DFT results

crystal  system  theory  result
gaseous AsHMe⁻  singlet, anion of: hydrido(methyl)arsenic  ωB97X-D3(BJ)  As-H distance (center to ligand) 1.537 Å; As-C distance 2.013 Å; C-As-H angle 94 degrees
gaseous SiBr  name: bromosilylidyne radical  ωB97X-D3(BJ)  Si-Br distance 2.221 Å